Task: estimate the r2SCAN+rVV10 result for CsBiS2 (No. 166).
Answer: modulus of elasticity in shear 24 GPa and Young modulus 60 GPa

Task: estimate the DFT-r2SCAN result for MgZn4O5 (P3m1).
Answer: modulus of elasticity in shear 44 GPa and Young modulus 119 GPa

Task: estimate the r2SCAN+D4 result for BiSb3Te6 (R3m).
Answer: modulus of elasticity in shear 18 GPa and Young modulus 45 GPa
When Bi0.5Sb1.5Te3 (alloy, R-3m) is measured, the shear modulus is 21.1 GPa (initial sample before powdering, 4 mass% excess Te, ultrasonic) and the Young's modulus is 54.5 GPa (initial sample before powdering, 4 mass% excess Te, ultrasonic).

Task: estimate the DFT-r2SCAN result for Zr3Zn3N (No. 227).
Answer: modulus of elasticity in shear 87 GPa and Young modulus 216 GPa

Q: What does DFT-r2SCAN give for InTiS2 (No. 166)?
A: The modulus of elasticity in shear is 22 GPa and the Young modulus is 58 GPa.

Q: What does DFT-r2SCAN give for zinc blende CdTe (No. 216)?
A: The modulus of elasticity in shear is 14.1 GPa and the Young modulus is 38 GPa.
As measured, CdTe (F-43m) has a shear modulus of 14.2 GPa and a Young's modulus of 37 GPa (zincblende).

Q: What does DFT-r2SCAN give for Zr2TiAl3 (No. 123)?
A: The modulus of elasticity in shear is 63 GPa and the Young modulus is 159 GPa.

Task: estimate the r2SCAN+rVV10 result for Ba5In4Te4S7 (No. 44).
Answer: modulus of elasticity in shear 17 GPa and Young modulus 44 GPa

Q: What does DFT-r2SCAN give for ZrTa2C (No. 65)?
A: The modulus of elasticity in shear is 57 GPa and the Young modulus is 156 GPa.

Task: estimate the DFT-PBEsol result for Nb2Si (No. 140).
Answer: modulus of elasticity in shear 106 GPa and Young modulus 271 GPa

Task: estimate the r2SCAN+rVV10 result for LiTaWO6 (R3).
Answer: modulus of elasticity in shear 63 GPa and Young modulus 156 GPa

Q: What does DFT-r2SCAN give for Sr2Ag16Hg (R3m)?
A: The modulus of elasticity in shear is 24 GPa and the Young modulus is 64 GPa.

Q: What does r2SCAN+rVV10 give for chalcopyrite CuInS2 (No. 122)?
A: The modulus of elasticity in shear is 26 GPa and the Young modulus is 71 GPa.

Q: What does r2SCAN+rVV10 give for Sn3Se4 (No. 166)?
A: The modulus of elasticity in shear is 14 GPa and the Young modulus is 37 GPa.

Q: What does r2SCAN+U give for Zr7SnMo8O32 (No. 82)?
A: The modulus of elasticity in shear is 119 GPa and the Young modulus is 302 GPa.

Task: estimate the r2SCAN+rVV10 result for hexagonal perovskite Ba5Nb4O15.
Answer: modulus of elasticity in shear 68 GPa and Young modulus 173 GPa

Q: What does r2SCAN+U give for ScV2O6 (No. 12)?
A: The modulus of elasticity in shear is 74 GPa and the Young modulus is 189 GPa.

Task: estimate the DFT-r2SCAN result for Hf2Zr8MnSb5 (No. 97).
Answer: modulus of elasticity in shear 57 GPa and Young modulus 148 GPa

Task: estimate the DFT-r2SCAN result for Nd2CuSn6 (Cmmm).
Answer: modulus of elasticity in shear 38 GPa and Young modulus 95 GPa

Task: estimate the DFT-r2SCAN result for Co3Ru (No. 187).
Answer: modulus of elasticity in shear 112 GPa and Young modulus 292 GPa

Q: What does DFT-r2SCAN give for Sr7GaTi6Ir2O24 (No. 1)?
A: The modulus of elasticity in shear is 89 GPa and the Young modulus is 227 GPa.

Q: What does r2SCAN+rVV10 give for HgGa4As4Se (No. 160)?
A: The modulus of elasticity in shear is 38 GPa and the Young modulus is 97 GPa.

Task: estimate the r2SCAN+rVV10 result for Ca3TeO6 (No. 148).
Answer: modulus of elasticity in shear 51 GPa and Young modulus 132 GPa

Q: What does DFT-r2SCAN give for SrLaCu4 (No. 71)?
A: The modulus of elasticity in shear is 17 GPa and the Young modulus is 47 GPa.

Q: What does DFT-r2SCAN give for Sc6AsS3 (No. 12)?
A: The modulus of elasticity in shear is 49 GPa and the Young modulus is 122 GPa.

Q: What does r2SCAN+rVV10 give for Dy3SnSe2 (No. 71)?
A: The modulus of elasticity in shear is 47 GPa and the Young modulus is 116 GPa.

Task: estimate the DFT-r2SCAN result for BaAu3In3 (Pmmn).
Answer: modulus of elasticity in shear 24 GPa and Young modulus 66 GPa

Q: What does r2SCAN+rVV10 give for Mo5As4 (I4/m)?
A: The modulus of elasticity in shear is 93 GPa and the Young modulus is 235 GPa.

Q: What does r2SCAN+rVV10 give for Cu(NH3)2(C2N3)2 (No. 14)?
A: The modulus of elasticity in shear is 8 GPa and the Young modulus is 20 GPa.

Task: estimate the r2SCAN+rVV10 result for cubic K3AlF6.
Answer: modulus of elasticity in shear 16 GPa and Young modulus 44 GPa

Task: estimate the DFT-r2SCAN result for Ba2GaGeP (No. 11).
Answer: modulus of elasticity in shear 15 GPa and Young modulus 39 GPa

Task: estimate the DFT-r2SCAN result for MgZnGe (Pnma).
Answer: modulus of elasticity in shear 29 GPa and Young modulus 77 GPa